{"formula": "C occupying one O site near the interface between (001)-oriented bixbyite In2O3 and an amorphous Al2O3 overlayer", "case": "0.4 Å into the amorphous Al2O3 from interface 1", "xc": "TASK", "remark": "one site in one model; shallow levels aren't counted; the defect moves or rebonds away from this site; includes a wider rearrangement of the stack", "stable charge with the Fermi level at the VBM of bixbyite In2O3 [e]": 6, "stable charge with the Fermi level at the CBM of bixbyite In2O3 [e]": -2}